Calculated properties

| compound | system | functional | remark | result |
|---|---|---|---|---|
| α-cristobalite SiO2(101) at a hydroxyl coverage of 4.9 nm⁻² (one OH per silanol Si) | reaction O-W(NtBu)2(NMe2)* + H → O-W(NtBu)2* + HNMe2 (ligand's removal by a hydrogen atom; following O-H* + W(NtBu)2(NMe2)2 → O-W(NtBu)2(NMe2)* + HNMe2; the grafted W is bonded to one O of the surface), A_cell = 1.63 nm² | r2SCAN+rVV10 | charges from the smooth valence density | Bader partial charge q of the W reaction center in the transition state 2.30 e; Bader partial charge q of the N reaction center in the transition state -1.07 e; Bader partial charge q of the H reaction center in the transition state -0.02 e |
| uncovered monoclinic WO3 (001) | etch step *OH + *OH → *O + H2O(g) (H2O forming from OH and a neighbouring OH; once the site has reacted with 2 HBr), 1.08 nm² slab cell | r2SCAN+rVV10 | - | q_Bader(W, reacting atom) at the TS 3.13 e; q_Bader(H, reacting atom) at the TS 0.65 e |